formula & symmetry & theory & result \\
\hline
Tl$_{2}$CeTmSe$_{4}$ & P2/m, No. 10 & r2SCAN+rVV10 & site moments without the 4f moments of Tm (Ce) 1.01 μB \\
CeTm4N5 & I4/m & r²SCAN & site moments without the 4f moments of Tm (Ce) 0.33 μB \\
EuTmCuS3 & Cmcm & r²SCAN & site moments without the 4f moments of Tm (Eu) 6.84 μB \\